Crystal & Space group & Case & experiment & Functional & Remark & Result \\
\hline
HfSnS2Te2 & P-3m1 & +1% biaxial strain in the (0001) plane & - & r²SCAN+D3(BJ) & - & computed band gap 0.0 eV \\
C14H12N2O4 & P-1 & at 1.5 GPa & - & TASK & doubtful: the cell's symmetry or starting geometry may have kept it from a lower structure & hole mass (harmonic mean over directions) 4.158 m_e \\
PbNb6S16 & Amm2 & at 2 GPa & - & HSE06 & - & volume 22 Å³/atom \\
Al4CuPt2 & No. 139 & using the Co2CuAl4 cell parameters & - & r²SCAN & - & mean distance to the nearest neighbour 2.582 Å; mean distance from the Pt site to its 13 nearest neighbours 2.682 Å \\
NbW3Se7Te & P3m1 & - & - & HSE06+D3(BJ) & - & density of states within about 0.4 eV of the Fermi level 0.230 states/eV per atom \\
ZrHfSnS6 & P3m1 & - & - & rev-vdW-DF2 & without LO-TO splitting & highest zone-center phonon 350 cm-1 \\
InNiSc2O6 & No. 146 & - & - & CHGNet 0.3.0 (machine-learned potential) & without LO-TO splitting & highest zone-center phonon 548 cm-1 \\
In3PAs2 & No. 119 & - & - & GFN1-xTB (tight binding) & - & volume 28 Å³/atom \\
Ga7P5Sb2 & No. 160 & - & - & SevenNet-l3i5 (machine-learned potential) & - & shear modulus (Hill average) 31.62 GPa; Young's modulus (Hill average) 81.20 GPa; elastic constant C11 110.0 GPa; elastic constant C12 42.96 GPa; elastic constant C13 36.62 GPa; elastic constant C33 111.5 GPa \\
Al4PtNiCo10 & No. 44 & -3% uniaxial strain parallel to [100] & - & EAM (force field) & - & volume 12 Å³/atom \\
Ga4NiPt2Y & No. 166 & - & - & r²SCAN & - & formation energy -0.7 eV/atom \\
niobium pentoxide (Nb2O5) & No. 2 & at a pressure of 8 GPa & Nb2O5 (α): electron mass = 4 m_e (oxygen-deficient, n-type, Seebeck effect) & r²SCAN+rVV10 & - & electron effective mass 1.43 m_e \\